DFT results

Task: estimate the r2SCAN with HSE06 band edges result for Mo₂N/GaN (101̄0) (remark: this method failed its lab check).
Answer: barrier height ΦBn 0.21 eV and barrier height ΦBp 2.95 eV

Q: What does r2SCAN+rVV10 with HSE06 band edges give for an orthorhombic W₂C (101)/trigonal HfS₂ (0001) Schottky contact (remark: this method failed a lab check: a barrier's change between two metals on one substrate)?
A: The barrier height ΦBn is 0.37 eV and the barrier height ΦBp is 1.48 eV.

Q: What does r2SCAN+rVV10 with HSE06 band edges give for Sr (111) in contact with MgO (001)?
A: The barrier height ΦBn is 2.46 eV.

Task: estimate the r2SCAN+rVV10 with HSE06 band edges result for P63/mcm Ti5Si3(10-10) on Fm-3m GeTe(110) (remark: this method failed a lab check: a barrier's change between two metals on one substrate).
Answer: barrier height ΦBn 0.42 eV and barrier height ΦBp -0.14 eV

Task: estimate the r2SCAN with HSE06 band edges result for W₅Si₃/InGaAs₂ (001) (remark: this method failed its lab check).
Answer: barrier height ΦBn 0.07 eV and barrier height ΦBp 0.45 eV

Task: estimate the r2SCAN with HSE06 band edges result for ScNi/c-BN (001) (remark: this method failed its lab check).
Answer: barrier height ΦBn 3.48 eV and barrier height ΦBp 2.31 eV

Task: estimate the r2SCAN with HSE06 band edges result for ZrSi₂/β-Ga₂O₃ (001) (remark: this method failed its lab check).
Answer: barrier height ΦBn -0.02 eV and barrier height ΦBp 4.20 eV

Task: estimate the r2SCAN+rVV10 with HSE06 band edges result for I41/amd Sn(100) on R-3m YOF(0001) (remark: this method failed a lab check: a barrier's change between two metals on one substrate).
Answer: barrier height ΦBn 3.11 eV and barrier height ΦBp 3.55 eV

Task: estimate the r2SCAN with HSE06 band edges result for ScSe/SiGe (001) (remark: this method failed its lab check).
Answer: barrier height ΦBn 0.96 eV and barrier height ΦBp 0.07 eV

Task: estimate the r2SCAN+rVV10 with HSE06 band edges result for a tetragonal TiSb₂ (101)/hexagonal Li₃N (101̄0) Schottky contact (remark: this method failed a lab check: a barrier's change between two metals on one substrate).
Answer: barrier height ΦBn 1.30 eV and barrier height ΦBp 0.71 eV

Q: What does r2SCAN with hybrid band edges give for the interface between a-Al₀.₈Hf₀.₂O₀.₉₇N₀.₄₂ and GaN (remark: a learned potential made the glass; this method failed a lab check: barrier for electrons)?
A: The electron injection barrier is 1.691 eV.

Task: estimate the r2SCAN+rVV10 with HSE06 band edges result for a cubic HfRu (110)/cubic GaAs (110) Schottky contact (remark: this method failed a lab check: a barrier's change between two metals on one substrate).
Answer: barrier height ΦBn 0.51 eV and barrier height ΦBp 0.79 eV

Task: estimate the r2SCAN with hybrid band edges result for the interface between a-Al₂Zr₂O₇ and Si (remark: a learned potential made the glass; this method failed its lab check).
Answer: electron injection barrier 1.27 eV and hole injection barrier 3.947 eV

Q: What does r2SCAN with HSE06 band edges give for FeB₄/AlN (101̄0) (remark: this method failed its lab check)?
A: The barrier height ΦBn is 2.74 eV and the barrier height ΦBp is 2.87 eV.

Task: estimate the r2SCAN with HSE06 band edges result for Sb/α-Ga₂O₃ (0001) (remark: this method failed its lab check).
Answer: barrier height ΦBn 1.71 eV and barrier height ΦBp 2.91 eV

Q: What does r2SCAN with hybrid band edges give for amorphous Ba0.9Mg0.1O1 on GaN (remark: a learned potential made the glass; this method failed a lab check: barrier for electrons)?
A: The electron injection barrier is 0.96 eV.

Task: estimate the r2SCAN+rVV10 with HSE06 band edges result for Fd-3m YIr2(100) on Pcca BiGaO3(001) (remark: this method failed a lab check: a barrier's change between two metals on one substrate).
Answer: barrier height ΦBn 0.41 eV and barrier height ΦBp 2.53 eV

Q: What does r2SCAN+rVV10 with HSE06 band edges give for a cubic V₃Ge (110)/orthorhombic BiTaO₄ (110) Schottky contact (remark: this method failed a lab check: a barrier's change between two metals on one substrate)?
A: The barrier height ΦBn is 0.76 eV and the barrier height ΦBp is 3.46 eV.

Task: estimate the r2SCAN with HSE06 band edges result for TiGa₃/Ga₂AsP (001) (remark: this method failed its lab check).
Answer: barrier height ΦBn 1.18 eV and barrier height ΦBp 0.62 eV

Q: What does r2SCAN with HSE06 band edges give for TiIr/diamond (001) (remark: this method failed its lab check)?
A: The barrier height ΦBn is 4.00 eV and the barrier height ΦBp is 1.30 eV.

Task: estimate the HSE06 result for substitutional Mg on the Ga site at the HfN(111)/GaN(0001) interface (2.85×10¹⁴ per cm²) (remark: another sort of site lies lower; the cell has a built-in field; a lone dopant may differ; an idealized interface; the same calculation in r2SCAN failed its lab check on Si and Ge).
Answer: ΦBn 2.00 eV and Schottky barrier height for holes 1.20 eV

Q: What does r2SCAN+rVV10 with HSE06 band edges give for Mo(110) on YTaO4(−111) (M′-fergusonite structure)?
A: The barrier height ΦBn is 1.44 eV.

Task: estimate the r2SCAN with HSE06 band edges result for VPt/ZnO (101̄0) (remark: this method failed its lab check).
Answer: barrier height ΦBn -0.06 eV and barrier height ΦBp 2.56 eV

Q: What does r2SCAN with HSE06 band edges give for TiNi/InGaP₂ (001) (remark: this method failed its lab check)?
A: The barrier height ΦBn is 0.72 eV and the barrier height ΦBp is 1.02 eV.

Task: estimate the r2SCAN with HSE06 band edges result for Ta₂Si/InGaP₂ (001) (remark: this method failed its lab check).
Answer: barrier height ΦBn 0.74 eV and barrier height ΦBp 0.99 eV

Q: What does r2SCAN with HSE06 band edges give for HfNi₂Si₂/Ge (001) (remark: this method failed its lab check)?
A: The barrier height ΦBn is 0.46 eV and the barrier height ΦBp is 0.20 eV.

Q: What does r2SCAN with HSE06 band edges give for RuB₂/GaN (101̄0) (remark: this method failed its lab check)?
A: The barrier height ΦBn is 0.65 eV and the barrier height ΦBp is 2.50 eV.

Task: estimate the r2SCAN with HSE06 band edges result for PtSi/Si (001), with segregated Er (remark: this method failed its lab check; 4f levels left out).
Answer: barrier height ΦBn 0.43 eV and barrier height ΦBp 0.69 eV

Task: estimate the r2SCAN with HSE06 band edges result for Er₅Si₃/α-Ga₂O₃ (0001) (remark: this method failed its lab check; 4f levels left out).
Answer: barrier height ΦBn -0.04 eV and barrier height ΦBp 4.66 eV

Q: What does r2SCAN+rVV10 with HSE06 band edges give for AgMg (110) in contact with BeO (101̄0)?
A: The barrier height ΦBn is 4.49 eV.

Task: estimate the r2SCAN+rVV10 with HSE06 band edges result for a cubic AuZn (110)/tetragonal AgInTe₂ (110) Schottky contact (remark: this method failed a lab check: a barrier's change between two metals on one substrate).
Answer: barrier height ΦBn 0.17 eV and barrier height ΦBp 0.63 eV

Task: estimate the r2SCAN with HSE06 band edges result for RuGa/4H-SiC (0001̄) (remark: this method failed its lab check).
Answer: barrier height ΦBn 1.27 eV and barrier height ΦBp 1.87 eV